- tetragonal ordered Mg0.5Zn0.5I2 (I41/amd): DFT-PBE E_f -0.4 eV/atom